With LDA, we obtain for CsHgBr3 in Pm-3m (remark: doubtful) a near-Fermi-level density of states (DOS, window half-width ≈ 0.2 eV) of 0.163 states/eV per atom. Experimentally, S3 Zr1 (P21/m) has a smallest direct gap of 2.57 eV (ZrSe3 type, single crystal, E perpendicular to b, optical absorption). With GW (G0W0 from PBE), we obtain for S3 Zr1 in P21/m a calculated Eg (direct) of 2.064 eV. With PBEsol, we obtain for C1 Ge1 Sn1 Ta1 in P3m1 (at 12 GPa) a cell parameter a of 3.161 Å, a length of lattice vector c of 15.44 Å, a volumetric mass density of 9.552 g/cm³, an average nearest-neighbor distance of 2.249 Å, a shortest C–neighbor distance in the first coordination shell of 1.996 Å and a distance from C to its farthest first-shell neighbor of 2.149 Å. Calculations on Cd3HgZn2S6 in Cm with PET-OMAD-S (machine-learned potential) yield a formation enthalpy of -0.60 eV per atom. With PET-OMat-S (machine-learned potential), we obtain for As4 Cd1 Ga4 S1 in R3m a volume per atom of 24.3 Å³ per atom. Calculations on Mo1 N4 Zr3 in Cmmm (at 6 GPa) with PBE+rVV10L yield a near-Fermi-level density of states (DOS, window half-width ≈ 0.2 eV) of 0.311 states/eV per atom. Calculations on In2CO in P3m1 with optB88-vdW yield a formation enthalpy of -0.17 eV per atom. With PBEsol, we obtain for In5P2Sb3 in R3m (-2.25% biaxial strain in the (11-20) plane, other dimensions held) an average nearest-neighbor distance of 2.630 Å, a shortest In–neighbor distance in the first coordination shell of 2.507 Å and a distance from In to its farthest first-shell neighbor of 2.779 Å. Calculations on Cd6 S2 Se1 Te3 in Cm ((001) biaxial strain, ε∥ = +2%, ε⊥ = 0) with PET-MAD-S 1.6 (machine-learned potential) yield an energy difference ΔE with respect to the unstrained lattice of 7.164 meV atom⁻¹ and an average of the two in-plane principal stresses (tension taken as positive) of 1.801 GPa. In experiments on AgF (rock salt (B1), Fm-3m), the density is 7.076 g/cm³. With PBEsol, we obtain for B2 AgF a cell parameter a of 2.953 Å, a volumetric mass density of 8.182 g/cm³, an average nearest-neighbor distance of 2.557 Å, a shortest F–neighbor distance in the first coordination shell of 2.557 Å and a distance from F to its farthest first-shell neighbor of 2.557 Å. With PET-OMAD-S (machine-learned potential), we obtain for Pt1 Si1 Zr1 in Pnma ((001) biaxial strain, ε = +2.25%) an energy difference ΔE with respect to the unstrained lattice of 15.25 meV atom⁻¹ and an average of the two in-plane principal stresses (tension taken as positive) of 6.540 GPa. Calculations on ordered Hf0.5Zr0.25Ti0.25O2 in I-4 with PBE+U yield a calculated band gap of 3.55 eV.